First-principles data

r2SCAN predicts that Cs substituting for Ba (12-fold site) in Ba2Ta2O7 (Cmcm) (1 in 8) has a total magnetic moment per cell of 0.997 μ_B and a largest local magnetic moment (spin contribution) of 0.078 μ_B.
BEEF-vdW predicts that a Lu atom occupying a Ca lattice site (Lu_Ca) in monoclinic CaWO4 (C2/c, no. 15) (site fraction 1/4) has a total magnetic moment per cell of 1 μ_B.
HISS gives a Cd atom occupying a Tl lattice site (Cd_Tl) (next to 2 At and 4 Br) in orthorhombic Tl4Br3At (Cmmm, no. 65) (site fraction 1/16) a calculated width of the largest electronic gap close to E_F of 1.429 eV, a calculated gap between the highest occupied and lowest unoccupied levels of 0.925 eV, a total magnetic moment per cell of 1 μ_B and a largest local magnetic moment (spin contribution) of 0.471 μ_B.
HSE06 predicts that a neutral Si vacancy (V_Si) in tetragonal LaRu2SiAs (I4mm, no. 107) (25-atom supercell) has a DOS near E_F (about ±0.4 eV) of 0.413 states/eV per atom.
PBEsol gives orthorhombic Zr3NbTi2Ge4 (Amm2, no. 38) a DOS near E_F (about ±0.4 eV) of 0.756 states/eV per atom and an enthalpy of mixing ΔH_mix from the P4/mbm end members Zr2TiGe2 and Nb2TiGe2 of 6.822 meV/atom.
r²SCAN+D4 gives tetragonal SrInBi2 (P4/mmm, no. 123) a DOS near E_F (about ±0.4 eV) of 0.448 states/eV per atom.
PBEsol predicts that Ti substituting for V (site 2 of 4) in CaV4O10 (Pm) (1 in 8) (remark: doubtful: the cell isn't fully relaxed) has a substitutional energy of -1.43 eV.
PET-OMat-S+D3(BJ) (machine-learned potential) gives a Te atom occupying a Se lattice site (Te_Se) (6-fold site) in rhombohedral Bi2Se3 (site fraction 1/21) a substitutional energy of 0.53 eV.
r2SCAN gives monoclinic Pb4SnSTe4(010) surface (Cm, no. 8) (9.1 Å thick layer) an electron affinity (EA) of 3.73 eV.
TASK gives Si substituting for Sb in U3Pd3Sb4 (I-43d) (12.5% Si) (remark: doubtful: the moment doesn't fit the electron count, so bands are partly filled on this k-mesh) a total magnetic moment per cell of 12.4 μ_B and a largest local magnetic moment (spin contribution) of 2.235 μ_B.
PBEsol+DMFT gives tetragonal Fe2IrAl3(110) surface (P4/mmm, no. 123) (4.1 Å thick layer) a largest screened d-shell local moment in the paramagnetic phase of 1.759 μ_B, a largest instantaneous d-shell moment m_inst of 2.275 μ_B and a quasiparticle mass renormalisation of 3.888.
rigid-ion Morse (force field) gives monoclinic Al2Ge2O7(010) surface (P2_1/c, no. 14) (4.8 Å thick layer) a surface energy γ of 1.02 J m-2.